Calculated properties

With DFT-r2SCAN, we obtain for CdCu2PbS2Se2 in No. 5 (on the lattice of Cu2CdGeS2Se2) an average DOS within approximately ±0.2 eV of the Fermi level of 0.107 states/eV per atom.
With DFT-r2SCAN, we obtain for Co3InN in Pm-3m a magnetization M of 0.66 Bohr magnetons per atom.
Calculations on Ge2RhSi3Zr3 in No. 189 with r²SCAN+SOC (remark: doubtful: it includes the strain energy of another functional's geometry) yield a ΔH_f of -0.55 eV/atom.
Calculations on Co4CuAgAl2 in Cmmm with WC yield a magnetization M of 0.55 Bohr magnetons per atom.
With DFT-r2SCAN, we obtain for Cr2La2O3S2 in No. 139 (remark: not the ground state; without LO-TO splitting) a highest-frequency Γ mode without LO–TO splitting of 472 1/cm.
Calculations on Al2As4In5P3 in No. 160 (+2.25% shear strain between [1-100] and [0001]) with PET-MAD-S 1.6 (machine-learned potential) (remark: without LO-TO splitting) yield a highest-frequency Γ mode without LO–TO splitting of 429 1/cm.
Calculations on B3NP2 in No. 44 with PBEsol0 yield a calculated E_g of 2.14 eV.
With PET-OMAD-S (machine-learned potential), we obtain for CaGa3Pd2 in No. 191 an incompressibility of 95 GPa.
Calculations on AlMoSi in No. 153 with DFT-r2SCAN yield an e-ph resistivity at 300 K (I ∥ ab) of 69.59 μΩ·cm, a c-axis electron-phonon resistivity at 300 K of 28.56 μΩ·cm, a λ_ep of 0.401 and an electron mean free path λ (300 K) of 4.339 nm.
Calculations on Br2CdClNa in No. 11 with DFT-r2SCAN (remark: doubtful) yield a direction-averaged hole mass m_h (harmonic mean) of 1.100 m_e.
With MACE-MPA-0 (machine-learned potential), we obtain for Li2NaO9Ta3 in No. 164 a lowest zone-center optical phonon frequency (negative if imaginary) of -99.52 1/cm.
With SCAN, we obtain for Al3As4Sb in No. 156 an average DOS within approximately ±0.2 eV of the Fermi level of 0.184 states/eV per atom.
With PET-MAD-S 1.6+D3(BJ) (machine-learned potential), we obtain for AgCuFr2S4Ti in No. 21 a ΔH_f of -1.23 eV/atom.
With DFT (LDA), we obtain for ordered Sn0.75Ge0.25Se in No. 6 a calculated E_g of 0.51 eV.
With DFT-PBEsol, we obtain for CaZn2Al in R-3m (remark: without LO-TO splitting) a highest-frequency Γ mode without LO–TO splitting of 304 1/cm.
With DFT-r2SCAN, we obtain for CsH2P in No. 8 a CBM effective mass of 0.89 m_e.
With DFT-PBEsol, we obtain for HfO10Ta2W in No. 99 (remark: without LO-TO splitting) a highest-frequency Γ mode without LO–TO splitting of 1015 1/cm.
Calculations on O12Sc6W in No. 148 (on the lattice of Ti6WO12) with DFT-HSE06 yield a calculated E_g of 4.66 eV.
With vdW-DF3-opt2, we obtain for CrB-type BNb in No. 63 a ΔH_f of -0.81 eV/atom.
Calculations on Cu2In3PdY3 in No. 189 with TM yield a ΔH_f of -0.57 eV/atom.
With DFT-r2SCAN, we obtain for NbAu5 in Cmmm (-1.6% uniaxial strain along [001]) a calculated E_g of 0.00 eV.
With DD-r²SCANH, we obtain for MnSe in No. 119 a largest local spin magnetic moment μ_spin of 4.518 μ_B.
Calculations on Hg2Zn4TeSSe4 in C2 (+3.6% shear strain between [100] and [010]) with DFT-r2SCAN yield a lowest zone-center optical phonon frequency (negative if imaginary) of 21.04 1/cm.
With rigid-ion Morse (force field), we obtain for Ca4O5Zn in No. 79 (+1.8% shear strain between [001] and [110]) a lowest zone-center optical phonon frequency (negative if imaginary) of 107.9 1/cm.